First-principles data

formula & system & functional & remark & result \\
\hline
clean GaP(110) & etch step HF(g) → F (on 1 Ga) + H (on 1 P) (HF splitting its H-F bond, starting over Ga and P), lateral cell area of 1.25 nm² & rev-vdW-DF2//r2SCAN+rVV10 & not checked against measurements & forward activation barrier starting from the adsorbed reactant 0.13 eV; energy of the transition state relative to the isolated reactants -0.43 eV; barrier height for the reverse reaction 0.46 eV \\
otherwise uncovered Si(001)-2×1 surface, one Ge atom buried just below the reacting site & reaction GeH3* → GeH2* + H* (decomposition of an adsorbed fragment; the group's H moves to a surface Si atom that is two bonds from its site) at the two atoms of one dimer (Si-GeH3 and Si-H), 2.36 nm² slab cell & RPBE//r2SCAN+rVV10 & r2SCAN+rVV10 missed its lab check on barriers; a lower path may exist; may be too high, as neighbouring dimers tilt alike at a saddle & ΔE‡ 0.82 eV; reverse activation barrier Ea(rev) 0.20 eV \\
α-cristobalite SiO2(101) with 4.9 NH2 per nm² & etch step (*O)3SiF + HF(g) + HF(g) → (*O)2SiF2 + *OH + HF(g) (HF breaking the Si-O back bond, with a second HF as the proton's relay), 1.63 nm² cell & HSE06-D3(BJ)//r2SCAN+rVV10 with a ωB97M-V cluster correction & r2SCAN+rVV10 missed its lab check on barriers; the surface is metastable, as it has a lower form & E(TS) − E(adsorbed reactants) 1.38 eV; E(TS) − E(separated reactants) 0.25 eV; reverse barrier from the adsorbed products 0.52 eV \\
fluorinated (111) surface of cubic bixbyite In2O3, 3.4 F atoms/nm² & ligand transfer F* + Al(C2H5)3 → C2H5* + AlF(C2H5)2, which hands C2H5 to a top In atom (originally bonded to 3 O and 3 F), lateral cell area of 1.78 nm² & rev-vdW-DF2//r2SCAN+rVV10 & r2SCAN+rVV10 missed its lab check on barriers; a higher saddle may lie on the way; a lower path may exist; the barrier may be largely the molecule's release from another site; the reagent may bind far more strongly at the surface's O & forward activation barrier starting from the adsorbed reactant 1.12 eV; overall energy barrier, desorption included (largest energy rise from any state to any later state) 2.04 eV \\
a-Si:H (10% H, H12Si108 cell) & reaction Si-H + HCl → Si-Cl + H2 of one molecule with one Si-H bond, representative 1.49 Å Si–H bond, attacked Si with 2 H + 2 Si neighbours, leaving H with 1 Si & PBE0-D3(BJ) on r2SCAN+rVV10 geometries & barely checked against measurements; a learned potential made the glass; probably about 0.2 eV too low, to judge by coupled cluster on molecules & barrier to reaction from the molecule's energetically most favourable state beside the bond 0.11 eV \\
GaN(0001), with three Cl for every four top Ga atoms & etch step *GaCl2 + *N + HF(g) + HF(g) → *GaCl2-F + *N-H + HF(g), where F is shared with Ga and Ga (HF splitting its H-F bond over GaCl2 and N, with a second HF as the proton's relay), 1.05 nm² cell & HSE06-D3(BJ)//r2SCAN+rVV10 & not checked against measurements; a higher saddle may lie on the way; other bonds change too; the polar slab has an unscreened field; the saddle covers only a later part of the step & forward activation barrier starting from the adsorbed reactant 1.88 eV; energy of the transition state relative to the isolated reactants 0.99 eV; overall energy barrier, desorption included (largest energy rise from any state to any later state) 1.88 eV \\
HfF4(100) & ligand transfer F* + SiCl4 → Cl* + SiFCl3, which hands Cl to a top Hf atom (originally bonded to 6 F; already with 1 Cl in place of as many F), 1.52 nm² cell & ωB97M-V//r2SCAN+rVV10 & r2SCAN+rVV10 missed its lab check on barriers & forward activation barrier starting from the adsorbed reactant 0.88 eV; energy of the transition state relative to the isolated reactants 0.27 eV; reverse barrier from the adsorbed products 0.84 eV; overall energy barrier, desorption included (largest energy rise from any state to any later state) 0.88 eV \\
monoclinic HfO2(-111) bearing 2.3 terminal OH and 2.3 bridging OH per nm² (hydroxylated) & reaction O-SiH(NMe2)2* + H2O → O-SiH(NMe2)(OH)* + HNMe2 (co-reactant's ligand exchange; following O-H* + SiH(NMe2)3 → O-SiH(NMe2)2* + HNMe2; the grafted Si is bonded to one O of the surface), periodic cell with a 1.31 nm² cross section & r2SCAN+rVV10 & this method missed its lab check on barriers; a higher saddle may lie on the way; the barrier may be largely the molecule's release from another site & E(TS) − E(adsorbed reactants) 1.05 eV; ΔE‡ relative to separated reactants -0.37 eV \\